HZO (HfZrO4) [Pc], aluminum–tungsten defect pair (Al_Zr–W_Hf), polar orthorhombic phase, Hf and Zr in alternate (001) planes, charge +2, spin 1/2, about C1 symmetry, nucleus: Zr with 7 O at 2.05 to 2.53 Å, 2.53 Å from the atom with the most spin / HSE / CQ(⁹¹Zr) -38.8 MHz / asymmetry of the EFG tensor 0.66 / atomic spin population (Voronoi partitioning) -0.004 electrons / s-projected spin magnetization within the atom's PAW sphere -0.001 electrons / integrated d spin density inside the atomic PAW sphere -0.003 electrons
monoclinic ZrO2 [P21/c], C on O's site next to Ta on Zr's site, charge 0, spin 1/2, on the O site with 4 Zr at a mean 2.21 Å, about C1 symmetry, nucleus: Zr with 6 O at 2.04 to 2.31 Å and 1 C at 2.25 Å, 2.25 Å from the atom with the most spin / HSE (remark: not checked against measurements; this charge is never the stable one) / CQ(⁹¹Zr) -25.2 MHz / asymmetry of the EFG tensor 0.32
hexagonal lanthana [P-3m1], zirconium–oxygen defect pair (Zr_La–O_i), charge 0, spin 1/2, about Cs symmetry, nucleus: Zr with 5 O at 2.01 to 2.13 Å, part of the defect, 3.33 Å from the atom with the most spin / r²SCAN on HSE06 geometries (remark: this charge is never the stable one) / CQ(⁹¹Zr) 55.8 MHz / atomic spin population (Voronoi partitioning) 0.000 electrons
monoclinic hafnia, zirconium–nitrogen defect pair (Zr_Hf–N_i), charge +2, spin 1/2, about C1 symmetry, nucleus: Zr with 7 O at 2.07 to 2.29 Å and 1 N at 2.40 Å, part of the defect, 2.4 Å from the atom with the most spin / HSE / CQ(⁹¹Zr) -18.2 MHz / asymmetry of the EFG tensor 0.22 / atomic spin population (Voronoi partitioning) -0.008 electrons / s-projected spin magnetization within the atom's PAW sphere -0.001 electrons / l = 1 component of the spin population in the atom's PAW sphere -0.001 electrons / integrated d spin density inside the atomic PAW sphere -0.005 electrons
bixbyite In2O3 [Ia-3], Zr on In's site next to interstitial F, charge +1, spin 1/2, on the In site with 6 O at a mean 2.19 Å, about C1 symmetry, nucleus: Zr with 6 O at 2.08 to 2.19 Å and 1 F at 2.09 Å, part of the defect, 2.14 Å from the atom with the most spin / r²SCAN on HSE06 geometries (remark: a lower, rearranged state exists) / CQ(⁹¹Zr) 28.1 MHz / atomic spin population (Voronoi partitioning) -0.012 electrons
α-aluminum oxide [R-3c], yttrium–zirconium defect pair (Y_Al–Zr_Al), charge -1, spin 1, about C1 symmetry, nucleus: Zr with 6 O at 2.09 to 2.22 Å, part of the defect and with the most spin / HSE (remark: not checked against measurements; the sign means little, as η is near 1) / CQ(⁹¹Zr) -27.3 MHz / asymmetry of the EFG tensor 0.97